Calculated properties

1. Al(acac)Cl adsorbed on Al-terminated Ni2Al3(10-11), acac: acetylacetonate: rev-vdW-DF2 (remark: this method missed its lab check) formation energy relative to Al(s), CH4(g), H2O(g), HCl(g) and H2(g) 0.06 eV
2. the gas-phase protolysis Ir(hfac)(CO)2 + HCOOH → Ir(HCOO)(CO)2 + Hhfac, Hhfac: hexafluoroacetylacetone (enol), hfac: hexafluoroacetylacetonate: PBE0-D3(BJ) on a saddle from the learned potential OrbMol-v2 (remark: not checked against measurements; DFT didn't confirm this saddle) singlet TS electronic energy with respect to the isolated reactants 13.3 kJ mol⁻¹
3. InGaZnO4 with an amorphous structure, Ga atom (neighbours O at 1.79, 1.87 and 1.96 Å; nearest metal Zn at 2.92 Å; 3.05 Å from the defect) with the most spin in its sphere at an O vacancy holding one H (charge 0; as H on metal; the missing O was bonded to 3 In and 1 Zn; nearest metals Zn at 1.8 Å, In at 2.2 Å, In at 2.4 Å, In at 2.6 Å and Zn at 3.0 Å): LAK on r2SCAN geometries (remark: not checked against measurements; a learned potential made the glass; it may ionize in a larger cell; the isotropic part lacks core polarization; this form is never the stable one in HSE06) isotropic average Tr(A)/3 of the ⁶⁹Ga hyperfine tensor 2742 MHz, principal hyperfine parameter Aii(⁶⁹Ga), smallest by absolute value 2665 MHz, intermediate-magnitude principal value of the ⁶⁹Ga hyperfine tensor 2666 MHz, largest-magnitude principal component of the gallium-69 hyperfine interaction 2894 MHz
4. Co_Mo substitutional defect at the coincidence-site interface of tetragonal-phase MoSi2(110) and Ti-terminated TiN(111), solute at an Mo site, 3.5 Å from the interface plane, 0.71 nm² of interface per solute atom, matching 4:9 surface unit cells, rotated 0.1°, TiN at 0.9% and 0.6% strain: DFT-r2SCAN (remark: not checked against measurements; an idealized interface, with no sites tried inside the TiN) bulk-to-segregation-site energy difference for the solute, substitutional in bulk MoSi2 as reference (negative = exothermic segregation) -0.11 eV
5. gas-phase reaction Rh(Me-amd)(CO)2 + CH3SH → Rh(CH3S)(CO)2 + HMe-amd, HMe-amd: N,N'-dimethylacetamidine, Me-amd: N,N'-dimethylacetamidinate: ωB97X-D3(BJ) entropy of reaction at 298 K and 1 bar 13.4 J/(mol K), ZPE correction to ΔH_rxn 6.8 kJ mol⁻¹
6. non-crystalline Ga-Zn oxide of metal composition Ga:Zn = 1:5, O atom (bonded to 2 Ga and 1 Zn at 1.83 to 1.96 Å), pristine, quenched model 4: DFT-r2SCAN (remark: such values missed their lab check; a learned potential made the glass) nuclear quadrupole coupling constant C_Q of ¹⁷O 4.92 MHz, quadrupole asymmetry parameter η 0.66
7. pristine Ru(0001), band of the bend of CH bonded to two C and Ru (mixed with the C-C stretch of CH bonded to two C and Ru; the highest in wavenumber of 6 such; 2 modes per cell) at the reacting site after the step RuCp2 → C10H9Ru* + H* (RuCp2 dissociates at a C-H bond of a ring), slab model with a cell area of 1.0 nm²: DFT-PBEsol (remark: not checked against measurements; the product may have lower forms) IR intensity per cell from the dynamic dipole normal to the surface 0.5 km/mol
8. O vacancy with added N near the amorphous Al2O3/amorphous InGaZn4O7 interface, 2.2 Å into the a-InGaZn4O7 from interface 1: TASK (remark: one site in one model; the glass itself may hold the carrier; the defect moves or rebonds away from this site; includes a wider rearrangement of the stack; the same calculation in HSE06 missed its lab check) (+5/+4) charge transition level above the VBM of amorphous InGaZn4O7 0.33 eV, (+4/0) charge transition level above the VBM of amorphous InGaZn4O7 0.23 eV